Within transition-state theory on r2SCAN+rVV10, the reaction O-WF4(OH)* + H2O → O-WF3(OH)2* + HF (co-reactant's ligand exchange; following O-H* + WF6 → O-WF5* + HF and then O-WF5* + H2O → O-WF4(OH)* + HF; the grafted W is bonded to one O of the surface) on α-cristobalite SiO2(101) with 4.9 single silanols per nm² (1.63 nm² cell) (remark: this method missed its lab check on barriers) is found to have a base-10 logarithm of the forward reaction rate (s⁻¹ per vacant site) for the gaseous reactant at 1 Torr and 100 °C of -4.2, a base-10 logarithm of the forward reaction rate (s⁻¹ per vacant site) for the gaseous reactant at 1 Torr and 200 °C of -3.1, a base-10 logarithm of the forward reaction rate (s⁻¹ per vacant site) for the gaseous reactant at 1 Torr and 300 °C of -2.3, a base-10 logarithm of the forward reaction rate (s⁻¹ per vacant site) for the gaseous reactant at 1 Torr and 400 °C of -1.7, a log10 of the rate constant (s⁻¹) for reaction from the adsorbed state at 100 °C of -3.6 and a log10 of the rate constant (s⁻¹) for reaction from the adsorbed state at 200 °C of -0.2.

Within transition-state theory on r2SCAN+rVV10, the reaction SiH3CH3(g) + H* → SiH2CH3* + H2(g) (exchange with a surface group; the two bonds swap partners) at a surface Ge atom on Ge(110):H (A = 1.36 nm² per surface cell) (remark: not checked against measurements) is found to have a log₁₀ of the rate of crossing the barrier from the gas, per free site, in s⁻¹, at p = 1 Torr and T = 300 °C of -15.7, a log₁₀ of the rate of crossing the barrier from the gas, per free site, in s⁻¹, at p = 1 Torr and T = 400 °C of -13.0, a log₁₀ of the rate of crossing the barrier from the gas, per free site, in s⁻¹, at p = 1 Torr and T = 500 °C of -10.9 and a log10 of the rate constant in s⁻¹ from the adsorbed state at 300 °C of -7.2.